Calculated properties

With rVV10, we obtain for monoclinic niobium manganese telluride (NbMn2Te6) in C2/m a formation enthalpy of -0.22 eV per atom.
With MACE-MPA-0 (machine-learned potential), we obtain for orthorhombic titanium vanadium chromium nitride (TiV2CrN4) in Imma (Imma configuration, 46% heteroatomic pairs) a formation enthalpy of -1.08 eV per atom.
Calculations on tetragonal tungsten sulfide (WS3) in P-42_1m with DFT-PBEsol yield a formation enthalpy of -0.02 eV per atom.
With DFT-r2SCAN, we obtain for orthorhombic NTe in Cmcm (input structure in space group P21/c) (remark: doubtful: it includes the strain energy of another functional's geometry) a formation enthalpy of 0.88 eV per atom.
Calculations on TiRuSi in P-62m with DFT-r2SCAN yield a formation enthalpy of -0.89 eV per atom.
With PET-OMat-S (machine-learned potential), we obtain for rhombohedral Ta-Mo compound Ta7Mo in R-3m a formation enthalpy of -0.04 eV per atom.
With rev-vdW-DF2, we obtain for orthorhombic LaSeCl in Pmmn a formation enthalpy of -2.25 eV per atom.
Calculations on tetragonal Mn-In compound Mn2In3 in P4/m with DFT-r2SCAN (remark: not the ground state) yield a formation enthalpy of 0.03 eV per atom.
With optPBE-vdW, we obtain for orthorhombic molybdenum platinum nickel silicide (MoPt3NiSi7) in Pmm2 a formation enthalpy of -0.23 eV per atom.
Calculations on cubic Ti4Nb4Ta4CoCu3 in P-43m with MACE-MPA-0 (machine-learned potential) yield a formation enthalpy of 0.09 eV per atom.
With OFR2, we obtain for orthorhombic ZrSnSi6C4Ge4 in Amm2 (remark: doubtful: it includes the strain energy of another functional's geometry) a formation enthalpy of 0.21 eV per atom.
Calculations on tetragonal ordered Hf0.75Ti0.25O2 in P-4m2 with DFT-r2SCAN yield a formation enthalpy of -3.69 eV per atom.